Calculated properties

| Compound | Space group | Theory | Remark | Result |
|---|---|---|---|---|
| manganese tetrafluoride | Cmce | r2SCAN+U+rVV10 | - | average partial charge on manganese by Bader partitioning 2.27 e; average partial charge on fluorine by Bader partitioning -0.57 e |
| MgPt5Al2 | I4/mmm | DFT-r2SCAN | metallic, and in good metals electrons carry most of the heat | K/G 2.51; longitudinal sound velocity v_L 4.52 km s⁻¹; sound velocity v_T (shear mode) 2.31 km s⁻¹; mean sound speed 2.59 km s⁻¹; Debye temperature θ_D 313 K; amorphous limit of the lattice thermal conductivity 0.84 W m⁻¹ K⁻¹ |
| Ba2MgAu3Zn4 | P-4m2 | DFT-r2SCAN | - | λ_dip (reflectance) 490 nm; reflectivity at the dip 55 % |
| Y2Pt6B | R-3m | DFT-r2SCAN | - | reflectivity at 450 nm 60 %; reflectivity at 550 nm 59 %; reflectivity at 633 nm 56 %; reflectivity at 650 nm 55 % |